First-principles data

Pb2AlTaO6 in Fm-3m, on the lattice of Ba2AlTaO6 / PBE / theoretical Eg 2.74 eV
SnSi₃C₂Ge₂ in Pmm2, -1.2% biaxial strain in the (100) plane / PBE+D3 / theoretical Eg 0.00 eV